First-principles data

- orthorhombic Ca₂Co₂BSi [Immm], -2% biaxial strain in the (100) plane: GGA-PBEsol (remark: doubtful) total energy per atom referenced to zero strain 6.107 meV per atom
- KTlI2 [R3m]: LDA electron effective mass 0.31 mₑ
- monoclinic BaSrBi₁₀ [C2/m], +4.5% shear strain between [010] and [100]: PET-OMat-S (machine-learned potential) (remark: doubtful: it relaxed to a cell whose proportions differ from the given one's by over 8%) lowest zone-centre optic mode frequency (negative when imaginary) 17.16 cm^-1
- tetragonal BeMg₄Se₅ [I4̄]: HSE calculated band-gap energy 3.75 eV